Within PET-OMat-S (machine-learned potential), NaGeP (P6₃mc) is found to have an incompressibility of 38 GPa.

Within r²SCAN, CsCaLaI₆ (P312) is found to have a heat of formation of -1.96 eV per atom.

BaCuO2 (Cmmm) was studied in AM05, where its theoretical E_gap equals 0.00 eV.

Within SCAN, WPt₄ (I4/m) is found to have a theoretical E_gap of 0.00 eV.

ordered Si₀.₅Ge₀.₂₅Sn₀.₂₅ (R3m) (at 4 GPa) was studied in rSCAN (remark: doubtful: the gap is so narrow that the bands may be crossed or inverted), where its theoretical E_gap equals 0.05 eV.

Cd5OSe4 (I-4m2) (on the lattice of Cd5OS4) was studied in RS-DDH, where its theoretical direct gap E_g,dir equals 1.394 eV.

Within Stillinger-Weber (force field), ordered Cd₀.₇₅Hg₀.₂₅S₀.₂₅Se₀.₇₅ (Pm) is found to have an average volume per atom of 27.0 Å3/atom.

CoCrN2 (P63mc) (on the lattice of CoMoN2) was studied in r²SCAN (remark: without LO-TO splitting), where its maximum zone-center phonon frequency (no LO-TO splitting) equals 711 cm^-1.

Within mBEEF, Cr₄N (Cmmm) is found to have an average volume per atom of 10.1 Å3/atom.

YScAu₂Ge₂ (P3m1) was studied in r²SCAN, where its a equals 4.374 Å, its cell length c equals 7.157 Å, its density equals 9.425 g/cm³ and its mean nearest-neighbor separation equals 2.705 Å.

Within GGA-PBEsol, MnPtCu₂ (I4/mmm) (uniaxial strain ε = +3% along [110]) is found to have a magnetic moment of 1.02 Bohr magnetons per atom.

Ba₂Ga (I4/mmm) was studied in GGA-PBEsol, where its density equals 4.742 g/cm³, its mean nearest-neighbor separation equals 3.412 Å, its a equals 4.084 Å, its cell length c equals 14.46 Å and its mean bond length between the Ga site and its 8 nearest neighbours equals 3.412 Å.